Simulation summary

tetragonal F5PdRb2 in P4/mmm was studied in DFT (r2SCAN), where its m_e*[001] equals 0.25 m0.
Within DFT (r2SCAN), monoclinic CuO3Ta in C2/m is found to have a m_e* along b of 2.0 m0, an electron effective mass at 3° from [10−1] of 5.1 m0 and an electron effective mass at 23° from [101] of 28 m0.
Mg3Ti2VN6 in P-1 was studied in DFT (r2SCAN), where its electron effective mass at 17° from [1−1−1] equals 1.2 m0, its electron effective mass at 18° from [101] equals 3.3 m0 and its electron effective mass at 24° from the b axis equals 6.0 m0.
monoclinic CrO6Sr2W in P21/c was studied in r2SCAN+U, where its m_e* along b equals 0.46 m0, its m_e* (2° from [100]) equals 0.51 m0 and its effective mass of electrons at an angle of 2° to the normal of the ab plane equals 6.8 m0.
orthorhombic F7KPdZr in Pnna was studied in DFT (r2SCAN), where its m_e*[001] equals 17 m0.
Within r2SCAN+rVV10, trigonal AmBr6Cs2 in P-3m1 is found to have an in-plane (ab) electron effective mass of 2.3 m0 and a m_e*[001] of 18 m0.
Within r2SCAN+rVV10, orthorhombic Ba2MgSb2 in Ibam is found to have a m_e*[001] of 0.26 m0, a m_e* along b of 0.47 m0 and a conduction-band effective mass along a of 1.2 m0.
tetragonal AcMo2O8Sr in I-4m2 was studied in r2SCAN+U, where its in-plane (ab) electron effective mass equals 5.8 m0 and its m_e*[001] equals 8.3 m0.
Sr2CdO2Br2 in C2/m was studied in DFT (r2SCAN), where its effective mass of electrons at an angle of 9° to the crystallographic c axis equals 0.38 m0, its m_e* along b equals 0.41 m0 and its electron effective mass at 9° from the normal to the bc plane equals 0.42 m0.
monoclinic O2Sb2Se3Sr2 in C2/m was studied in DFT (r2SCAN), where its m_e* along b equals 0.16 m0, its electron effective mass at 16° from the normal to the bc plane equals 0.39 m0 and its effective mass of electrons at an angle of 16° to the crystallographic c axis equals 5.4 m0.
rhombohedral CrS2Tl in R3m was studied in DFT (r2SCAN), where its in-plane (ab) electron effective mass equals 0.47 m0 and its m_e*[001] equals 0.59 m0.
Within DFT (r2SCAN), rhombohedral AlIn3Na4S8 in R-3m is found to have an in-plane (ab) electron effective mass of 0.35 m0 and a m_e*[001] of 0.77 m0.
Within DFT (r2SCAN), rhombohedral Ag3HfSc3Se8 in R-3m is found to have an in-plane (ab) electron effective mass of 0.90 m0 and a m_e*[001] of 1.2 m0.
Rb5AuO2S in P4/mmm was studied in r2SCAN+rVV10, where its in-plane (ab) electron effective mass equals 0.82 m0 and its m_e*[001] equals 2.0 m0.
Within r2SCAN+rVV10, tetragonal Br4ClCs in I41/amd is found to have an in-plane (ab) electron effective mass of 0.17 m0.
Within DFT (r2SCAN), monoclinic Na2Se3Ti in P21/m is found to have a m_e* along b of 0.74 m0, an electron effective mass at 2° from [10−1] of 22 m0 and an electron effective mass at 20° from [101] of 39 m0.